Calculated properties

DFT (PBEsol) gives Ru2Rh3Co3 (space group P3m1, trigonal) ((0001) biaxial strain, ε = +2%) a near-Fermi-level density of states (DOS, window half-width ≈ 0.2 eV) of 1.274 states/eV per atom, a spin polarisation in the vicinity of the Fermi level of -23.22 %, a largest on-site spin moment of 1.846 Bohr magnetons and a half-trace of the in-plane stress tensor (compression negative) of 10.22 GPa.

HSE06@PBE predicts that SrBi2O6 (space group P-31m, trigonal) (+1.5% strain applied along the [0001] axis) has a theoretical smallest direct gap of 2.925 eV.